BeWO$_4$ (beryllium tungstate) (P6$_3$mc, No. 186) by HSE06 → net magnetic moment 0.00 μB/atom
NaAlTe2 (R3) by r2SCAN+rVV10 → density 3.38 g/cm³, energy above competing phases 91 meV/atom, cohesive energy 3.19 eV/atom